According to HSE06, Sn-doped polar orthorhombic ZrO2 (Pca2₁) with Sn on 3.12% of cation sites (zero external stress, one Zr31SnO64 SQS supercell, one domain, index 1 for the long axis and 3 for the polar axis, pointing along P relative to fluorite) (remark: not checked against measurements) has a stiffness coefficient C44 of 89 GPa, a stiffness coefficient C55 of 77 GPa and a stiffness coefficient C66 of 119 GPa.
According to r2SCAN, the 10 O atoms (those within 4 Å of the defect) at an O vacancy holding one H (charge -1; as H on metal; the missing O was bonded to 3 In and 1 Zn; nearest metals In at 1.8 Å, In at 2.0 Å, Zn at 2.1 Å, In at 3.2 Å and In at 3.4 Å) in amorphous In-Zn-O with In:Zn = 2:1 (remark: not checked against measurements; a learned potential made the glass; it may ionize in a larger cell; metals trap two of the electrons, and in HSE06 such forms are almost never as stable as charge +1; includes a lasting rearrangement of the glass; without the cell's charged background, about 0.2 eV higher per unit of positive charge) has a mean O 1s ΔBE (initial state, same atoms, defective minus defect-free) of 0.06 eV.
At the r2SCAN with half a core hole level, an O atom (neighbours Ga at 1.83 Å (which has 4 O), Ga at 1.85 Å (4 O), Zn at 1.99 Å (4 O); 3.11 Å from the defect) at an O vacancy (charge +2; the missing O was bonded to 3 Ga; nearest metals Ga at 2.5 Å, Ga at 2.6 Å, Ga at 2.8 Å, Zn at 3.5 Å and Ga at 3.6 Å) in amorphous In-Ga-Zn oxide (In:Ga:Zn = 1:2:1) (1 eV broadening, energy scale calibrated to ZnO's measured peak) (remark: not checked against measurements; a learned potential made the glass; includes a lasting rearrangement of the glass) shows an oxygen K-edge photoabsorption cross section at peak 1 of 4 of 0.76 Mb, an O K-edge absorption cross section at the 2nd of 4 peaks of 1.42 Mb, a photoabsorption cross-section σ at the 3rd of 4 O K-edge peaks of 0.87 Mb and a cross section at the 4th of 4 maxima in the O K-edge XANES of 0.61 Mb.
At the B2GP-PLYP-D3(BJ)//ωB97X-D3(BJ) level, the gas-phase dissociative electron attachment e⁻ + Mo(iPrCp)2H2 → Mo(iPrCp)H2 + iPrCp⁻ (remark: not checked against measurements) shows a reaction threshold energy from thermochemistry at 0 K of 3.78 eV.
At the harmonic transition-state theory on optB88-vdW//rev-vdW-DF2 level, the reaction Ta((CH3)3CN)(NH)* → Ta((CH3)3CNH)N* on N-terminated ε-TaN(10-11) (remark: the same calculation in rev-vdW-DF2 missed its lab check on barriers) shows a log10 of the forward rate constant in s⁻¹ at 200 °C of -7.7, a log10 of the forward rate constant in s⁻¹ at 300 °C of -4.0, a log10 of the forward rate constant in s⁻¹ at 400 °C of -1.4 and a lg(k_rev/s⁻¹) at 300 °C of -1.9.
At the ωB97X-D3(BJ) level, the gas-phase oxidative addition Ir(C2H4)Cp + HCl → IrH(C2H4)CpCl shows a S(products) − S(reactants) at 298 K and 1 bar of -150.2 J/(mol K) and a ΣZPE(products) − ΣZPE(reactants) of 16.4 kJ mol⁻¹.
According to transition-state theory on CCSD(T)//PBE0-D3(BJ), the gas-phase reaction Cu(NEt2) → Cu(NHEt) + C2H4 (remark: not checked against measurements) has a log10 of the high-pressure-limit unimolecular rate constant k∞ in s⁻¹ at 200 °C of -11.5, a log10 of the high-pressure-limit unimolecular rate constant k∞ in s⁻¹ at 300 °C of -7.1 and a log10 of the high-pressure-limit unimolecular rate constant k∞ in s⁻¹ at 400 °C of -4.0.
At the DD-r2SCAN level, the Co_Ge defect in diamond-cubic germanium (μ_tot(q = -1) = 2 μB, μ_tot(q = -2) = 3 μB) (remark: depends on the cell's size; this level is far from its measurements; such values missed their lab check) shows a photoluminescence linewidth at 0 K for recombination of a conduction-band electron with the defect in charge state -1 of 0.05 eV and a photoluminescence linewidth at 0 K for recombination of a valence-band hole with the defect in charge state -2 of 0.04 eV.
According to ωB97M-V/C-PCM//B3LYP-D4, Ge–H cleavage of Ge(GeH3)F2-H by HF2⁻ (germanium cluster model, aqueous) (plus 3 explicit H2O, etchant conc. 1 M, proceeding associatively) (remark: this method missed its lab check; no saddle was found, so a constrained structure stands in for it) has a Gibbs free energy of the first transition state (Ge-F bond formation) relative to the separated reactants at 25 °C of 32.1 kJ mol⁻¹.
According to B2GP-PLYP-D3(BJ)//ωB97X-D3(BJ), the process NbOBr3(g) + e⁻ → NbOBr2(g) + Br⁺(g) + 2e⁻ (remark: not checked against measurements) has a reaction threshold energy from thermochemistry at 0 K of 15.63 eV.
According to r2SCAN, an O atom (bonded to 1 In and 2 Ga; 3.67 Å from the defect) at an O vacancy (charge 0; the missing O was bonded to 2 Ga and 1 Zn; nearest metals Zn at 1.4 Å, Ga at 1.7 Å, Ga at 2.8 Å, Ga at 3.6 Å and In at 3.7 Å) in low-density amorphous InGaZnO4 (5.24 g/cm³) (remark: such values missed their lab check; a learned potential made the glass) has a ¹⁷O quadrupole coupling constant (C_Q) of 4.56 MHz and an electric field gradient asymmetry parameter of 0.47.
According to RPBE on r2SCAN geometries, Ir on Zr's site in amorphous Ru50Zr50 (mean over sites) (remark: not checked against measurements; a learned potential made the glass; only 1 site gave a value; sites were chosen for an easy hop of the host's atom) has an E_bind to an adjacent Zr vacancy (> 0 for attraction) of 0.00 eV and a vacancy exchange barrier with a neighboring Zr vacancy of 0.41 eV.
At the r2SCAN level, an O atom (neighbours Ga at 1.84 Å (which has 4 O), In at 2.08 Å (6 O), In at 2.10 Å (5 O); 2.47 Å from the defect) at an O vacancy (charge 0; the missing O was bonded to 3 In and 1 Ga; nearest metals Ga at 1.7 Å, In at 2.0 Å, In at 2.5 Å, In at 2.7 Å and In at 3.2 Å) in amorphous In-Ga-O with In:Ga = 1:1 (remark: such values missed their lab check; a learned potential made the glass; it may ionize in a larger cell) shows a ¹⁷O quadrupole coupling constant (C_Q) of 5.32 MHz and an electric field gradient asymmetry parameter of 0.24.
According to transition-state theory on r2SCAN+rVV10, tricarbonyl(1,3-cyclohexadiene)ruthenium adsorbed on a full inhibitor layer of butanethiol (bound by BuSH → C4H9S* + ½ H2; 5.6 per nm²), less one molecule per cell, on bare TiN(100) (1.78 nm² cell, gas at 10 Pa) (remark: not checked against measurements; the reference layer relaxed to a lower form; with estimated vibrations) has a log10 θ_mol,eq (fractional, non-reactive) at 250 °C of -10.3.
According to r2SCAN-D4/SMD//B3LYP-D4, aqueous-phase HF2⁻ attack cleaving the Zr–N linkage of the ZrF3-NHZr(OH)3 cluster representing an oxidized zirconium nitride surface (plus 3 explicit H2O, etchant conc. 1 M, route beginning with attachment of the incoming group to the metal) (remark: this method missed its lab check; includes the metal's uptake of water; the metal may hold too few waters; forms with a further bridge, which can be much lower, were left out) has a G(reactant complex) − G(separated reactants) at 25 °C of -144.8 kJ mol⁻¹, a Gibbs free energy of the first transition state (Zr-F bond formation) relative to the separated reactants at 25 °C of -124.8 kJ mol⁻¹, a Gibbs free energy of the first intermediate (bond intact, new non-water ligand on the metal) relative to the separated reactants at 25 °C of -200.0 kJ mol⁻¹, a ΔG(separated reactants → transition state 2) for forming the Zr–F bond at 25 °C of -160.6 kJ mol⁻¹, a relative Gibbs energy ΔG of INT2 (bond uncleaved, incoming non-water group bound to the metal, 25 °C, separated reactants as zero) of -236.5 kJ mol⁻¹ and a Gibbs energy ΔG of the Zr–N bond-breaking transition state TS3 at 25 °C referenced to infinitely separated reactants of -159.9 kJ mol⁻¹.
According to r2SCAN+rVV10, the etch step (*O)3Si(CH3) + HF(g) + H2O(g) → (*O)2SiF(CH3) + *OH + H2O(g) (HF breaking the Si-O back bond, with H2O as the proton's relay) on a-SiO2 with 4.1 Si-CH3 groups/nm² (initial coordination shell of the reacting Si: 3 O at 1.61, 1.64 and 1.66 Å plus 1 C at 1.84 Å, scissile bond 1.66 Å, supercell area 1.45 nm²) (remark: one patch of a glass that a learned potential made; one site of one small amorphous model) has a lower bound on the wavenumber of the unstable (imaginary) mode at the TS of 343 cm^-1.